[DFT (r2SCAN)] Zn₂Sb in P4/nmm: calculated band gap = 0.00 eV
[hybrid DFT (HSE06)] Ga₃As₂P in P3m1: calculated band gap = 1.77 eV
[r2SCAN+rVV10] ZrTiSiGe in Pm, P = 12 GPa: calculated band gap = 0.00 eV
[DFT-PBEsol] ScGeSe₂I in I4̄m2, (001)-plane biaxial strain: -2.4%, cell clamped out of plane: calculated band gap = 0.76 eV
[HSE06@PBE] As₂S₃, free-standing 2D crystal: calculated band gap = 3.14 eV
[HSEsol] In₃Ga₄As₃Sb₄ in R3m: calculated band gap = 0.00 eV
[DFT-PBE] SnReS₂Se₂ in P3m1, (0001) biaxial strain, ε = -3%: calculated band gap = 0.00 eV
[PBE0@PBE] HfZrO₃Te in Pmm2: calculated band gap = 1.95 eV
[rev-vdW-DF2] NiIrCl6 in C2, -4.5% uniaxial strain along [100]: calculated band gap = 0.00 eV
[MS2] ZrGeO₄ in Cmmm: calculated band gap = 1.59 eV
[RPBE] Sc₂InAlO₆ in R3: calculated band gap = 3.24 eV
[WC] CoNbO₄ in Cmmm: calculated band gap = 0.00 eV